{"formula": "MgSc2Au2", "sg": "P4/mbm", "case": "(100) surface, 7.6 Å film", "xc": "HSE06", "computed VBM–CBM gap [eV]": 0.00}
{"formula": "Fe₃Sn", "case": "(101̄0)-oriented film, ~9 Å thick, outermost Sn replaced by Ga", "xc": "HSE06", "computed VBM–CBM gap [eV]": 0.00}
{"formula": "RuCo₂Ni₂Al₅(112̄0) surface", "sg": "Cm", "case": "8.1-Å-thick slab", "xc": "r2SCAN", "computed VBM–CBM gap [eV]": 0.00}
{"formula": "Ti6C5", "case": "(110) film, about 9 Å thick, with Zr for the outermost Ti", "xc": "r2SCAN", "computed VBM–CBM gap [eV]": 0.00}